| compound | symmetry | method | remark | result |
|---|---|---|---|---|
| PbZnSSe | P63mc | HSE06@PBE | - | theoretical smallest direct gap 1.933 eV |
| NbHfNO3 | #4 | DFT (PBEsol) | - | theoretical smallest direct gap 2.587 eV |
| AlB2N2P | #156 | r2SCAN+D3(BJ) | - | density of states within about 0.2 eV of the Fermi level 0.114 states/eV per atom |
| Zr2VSe6 | #164 | DFT (PBEsol) | doubtful: it includes the strain energy of another functional's geometry | formation energy -1.09 eV/atom |